Calculated properties

At the r2SCAN+rVV10 level, a gain peak (mostly the O-H stretch of OH bonded to Si) in the infrared difference spectrum (after less before, reacting groups only, field normal to the surface, 20 cm-1 line width) of the step O-HfI3* + H2S → O-HfI2(SH)* + HI (earlier: HfI4 binds at O-H and loses I as HI) on α-cristobalite SiO2(101) with 4.9 single silanols per nm² (1.6 nm² cell) (remark: such values missed their lab check in r2SCAN+rVV10; the product may have lower forms) shows a harmonic frequency of 3803 cm^-1.